{"formula": "SrHf(AsO4)2", "sg": "C2/m, #12", "xc": "r²SCAN", "energy above the hull (EAH) [meV atom⁻¹]": 7, "cohesive energy per atom [eV/atom]": 5.45, "ρ [g cm⁻³]": 5.07, "formation enthalpy with spin-orbit coupling [eV/atom]": -2.392}
{"formula": "ZnVO(AsO4)", "sg": "Pnma, #62", "xc": "r2SCAN shifted to the HSE06 gap", "direct-transition absorption onset at α = 1 × 10⁴ cm⁻¹ [eV]": 3.88, "calculated offset of the absorption onset above the band gap [eV]": 0.77, "direct-transition absorption onset at α = 10 × 10⁴ cm⁻¹ [eV]": 4.70, "589 nm absorption coefficient due to k-conserving transitions [per μm]": 0.00, "ideal solar cell efficiency for a 0.5 μm thick absorber with direct absorption only [%]": 0.5}
{"formula": "Cu2ZrTeSe2", "sg": "C2/m, #12", "xc": "HSE06", "calculated Eg^dir [eV]": 0.82, "calculated Eg (with SOC) [eV]": 0.66, "calculated smallest same-k valence-to-conduction gap with SOC [eV]": 0.80}
{"formula": "WMnPt6", "sg": "P4/mmm", "xc": "r²SCAN", "free-carrier plasma frequency [eV]": 2.63, "Fermi-surface rms average of vF [×10⁵ m/s]": 2.67, "product of resistivity and mean free path [×10⁻¹⁶ Ω m²]": 21.9, "lowest free-carrier plasma energy [eV]": 2.13, "Drude plasma energy (maximum over directions) [eV]": 2.84, "resistivity–mean free path product along the best axis [×10⁻¹⁶ Ω m²]": 18.5}
{"formula": "C13H12Cl3N3Zn", "sg": "P-1", "xc": "r2SCAN+rVV10", "N 2p orbital occupancy per atom": 3.9, "mean energy of the filled nitrogen 2p states measured from the valence band edge [eV]": -6.36, "H 1s orbital occupancy per atom": 0.6, "mean energy of the filled hydrogen 1s states measured from the valence band edge [eV]": -6.72, "Zn 3d orbital occupancy per atom": 10, "mean energy of the filled zinc 3d states measured from the valence band edge [eV]": -5.92}
{"formula": "RbCaBiI6", "sg": "P312, #149", "xc": "HSE06", "calculated Eg [eV]": 3.6}
{"formula": "Sr5Ca3Co6Fe2O24", "sg": "P1", "xc": "r2SCAN+U", "atomic volume [A^3/atom]": 11}
{"formula": "SrFeZnGa2", "sg": "P4/mmm", "xc": "r²SCAN", "net spin moment [μ_B/atom]": 0.0}
{"formula": "SrZn2Ge2", "sg": "I4/mmm, #139", "xc": "r²SCAN", "ρ [g cm⁻³]": 5.96}
{"formula": "NaPuSn2Cl8", "sg": "P-1, #2", "xc": "r2SCAN+U", "nearest-neighbour bond length d(Sn–Cl) [Å]": 2.56, "nearest-neighbour bond length d(Pu–Cl) [Å]": 2.73, "nearest-neighbour bond length d(Na–Cl) [Å]": 2.83}
{"formula": "HfCu2", "sg": "P6/mmm, #191", "xc": "r²SCAN", "ε″ (interband, 0.5 eV)": 62, "ε″ (interband, 0.75 eV)": 52, "ε″ (interband, 1 eV)": 44, "ε″ (interband, 1.25 eV)": 45, "ε″ (interband, 1.5 eV)": 36, "ε″ (interband, 2 eV)": 24}
{"formula": "Pt8In2Sb", "sg": "P4/mmm, #123", "xc": "r²SCAN", "hyperbolic window width [eV]": 0.00, "absorptive part ε2 of the interband dielectric function averaged from 800 to 2500 nm": 41}
{"formula": "VCoGa2", "sg": "P4/mmm, #123", "xc": "r²SCAN", "abs(CQ) for Co [MHz]": 39.9, "position of the highest-frequency peak in the cobalt NQR spectrum [MHz]": 8.50, "electric field gradient (EFG) Vzz at gallium nuclei [×10²¹ V/m²]": -3.18, "electric field gradient asymmetry η at the gallium nucleus": 0.10, "abs(CQ) for Ga [MHz]": 13.1, "position of the highest-frequency peak in the gallium NQR spectrum [MHz]": 6.58}
{"formula": "Rb3PrAc2S6", "sg": "C2/m, #12", "xc": "r2SCAN+rVV10", "remark": "4f levels left out", "energy above the hull (EAH) [meV atom⁻¹]": 5, "ρ [g cm⁻³]": 4.58, "formation enthalpy with spin-orbit coupling [eV/atom]": -2.144}
{"formula": "Ho5Ni2Sb", "sg": "I4/mcm", "xc": "r²SCAN", "electric field gradient (EFG) Vzz at nickel nuclei [×10²¹ V/m²]": -3.17, "electric field gradient asymmetry η at the nickel nucleus": 0.87, "abs(CQ) for Ni [MHz]": 12.4, "position of the highest-frequency peak in the nickel NQR spectrum [MHz]": 6.93, "electric field gradient (EFG) Vzz at antimony nuclei [×10²¹ V/m²]": 0.64, "electric field gradient asymmetry η at the antimony nucleus": 0.00}
{"formula": "LaIn7", "sg": "Fm-3m", "xc": "r²SCAN", "mean atoms-in-molecules (AIM) basin volume for La [Å3]": 24.2, "mean atoms-in-molecules (AIM) basin volume for In [Å3]": 27.5}
{"formula": "Ag3Zn3Ga2", "sg": "C2/m", "xc": "r²SCAN", "mean atoms-in-molecules (AIM) basin volume for Ag [Å3]": 18.2, "mean atoms-in-molecules (AIM) basin volume for Zn [Å3]": 13.7, "mean atoms-in-molecules (AIM) basin volume for Ga [Å3]": 16.7}
{"formula": "Rb2NaAgF6", "sg": "Fm-3m", "xc": "HSE06", "calculated Eg^dir [eV]": 2.89}
{"formula": "PdPtZn3", "sg": "Cmcm, #63", "xc": "r²SCAN", "density of states at the Fermi energy [per eV per atom]": 0.30}
{"formula": "YNiF6", "sg": "P-1, #2", "xc": "r2SCAN+U", "valence-band separation Ev1 − Ev2 within the VBM spin channel [eV]": 0.83, "splitting between the highest spin-up and highest spin-down valence states [eV]": 0.79}
{"formula": "Ba5CaTe6", "sg": "C2/m, #12", "xc": "r2SCAN+rVV10", "elastic tensor component C44 [GPa]": 27.5, "elastic tensor component C55 [GPa]": 27.8, "elastic tensor component C66 [GPa]": 20.0, "elastic tensor component C15 [GPa]": -10.9, "elastic tensor component C25 [GPa]": 10.6, "elastic tensor component C35 [GPa]": -0.1}
{"formula": "Ra2CuO2Cl", "sg": "R-3m, #166", "xc": "r2SCAN+rVV10", "atomic volume [A^3/atom]": 27}
{"formula": "Ba2Cu2Al", "sg": "Immm", "xc": "r²SCAN", "bulk resistivity times mean free path along the axis where the product is largest [×10⁻¹⁶ Ω m²]": 25.5}
{"formula": "Sc6NiSb2", "sg": "P-62m, #189", "xc": "r²SCAN", "logarithmic volume derivative of the magnetic moment": 0.52, "bulk modulus B [GPa]": 78.3}